Simulation summary

[r2SCAN+U+rVV10] NaVI4 (P-1, No. 2): hole mass (along a) = 0.45 m_e, hole mass (normal to the ac plane) = 3.0 m_e, hole mass (along c) = 31 m_e
[r2SCAN+rVV10] C4H10ClNO3 (P2_1, No. 4): electron mass (along b) = 3.1 m_e, electron mass (at 2° from a) = 4.2 m_e, electron mass (at 2° from the normal to the ab plane) = 9.4 m_e
[DFT (r2SCAN)] Mg2RhSi2 (C2/m, No. 12): interband ε2 (0.5 eV) = 46, interband ε2 (0.75 eV) = 37, interband ε2 (1 eV) = 36, interband ε2 (1.25 eV) = 24, interband ε2 (1.5 eV) = 17, interband ε2 (2 eV) = 15
[DFT (r2SCAN)] CaNiRh2C (P4/mmm, No. 123): wavelength (dip in reflectance) = 390 nm, reflectance (dip in reflectance) = 43 %
[DFT (r2SCAN)] Ba2Sr(BO3)2 (R-3m, No. 166): field gradient Vzz (Ba) = 16.4 ×10²¹ V/m², field gradient's asymmetry (Ba) = 0.00, quadrupole coupling size (Ba) = 93.7 MHz, highest NQR line (Ba) = 46.9 MHz, field gradient Vzz (Sr) = -8.84 ×10²¹ V/m², field gradient's asymmetry (Sr) = 0.00
[DFT (r2SCAN)] HfPdGa2 (Pnma): electrons per atom (filled shells, Hf 5d) = 3.0, band centre from the Fermi level (filled shells, Hf 5d) = -2.76 eV, electrons per atom (filled shells, Pd 4d) = 9.2, band centre from the Fermi level (filled shells, Pd 4d) = -4.06 eV, electrons per atom (filled shells, Ga 4s) = 1.0, band centre from the Fermi level (filled shells, Ga 4s) = -7.51 eV
[DFT (r2SCAN)] MgNbFe4 (F-43m, No. 216): field gradient Vzz (Mg) = 0.00 ×10²¹ V/m², field gradient Vzz (Nb) = 0.00 ×10²¹ V/m², field gradient Vzz (Fe) = -7.82 ×10²¹ V/m², field gradient's asymmetry (Fe) = 0.00
[DFT (r2SCAN)] Ba3CaSi2O8 (P-3m1): bulk modulus = 91 GPa
[r2SCAN+rVV10] BaSr3Pd2 (C2/m): mean Bader basin volume (Ba) = 37.1 Å³, mean Bader basin volume (Sr) = 37.9 Å³, mean Bader basin volume (Pd) = 37.6 Å³
[DFT (r2SCAN)] Sr2ScPt4Zn3 (P-4m2, No. 115): states at the Fermi level = 0.51 per eV per atom
[DFT (r2SCAN)] Cu2AgSn4 (R-3m): nearest neighbours (Cu–Ag) = 2.68 Å, nearest neighbours (Cu–Sn) = 2.68 Å
[DFT (r2SCAN)] MnCoRuAl (F-43m): colour CIELAB (L*) = 78, colour CIELAB (a*) = 0.00, colour CIELAB (b*) = 0.00, colour CIELAB (C*) = 0.00